First-principles data

| Crystal | Symmetry | System | Method | Calculated band gap [eV] |
|---|---|---|---|---|
| orthorhombic Y4Pt3Ga | #25 | -2% biaxial strain in the (001) plane | hybrid DFT (HSE06) | 0.00 |
| trigonal LaYSiN2O2 | #156 | - | LAK | 1.59 |
| rhombohedral Zn3InGaSe6 | #146 | - | hybrid DFT (HSE06) | 2.04 |
| Co2AlSn2 | P-3m1 | +2% biaxial strain in the (10-10) plane | r2SCAN+rVV10 | 0.00 |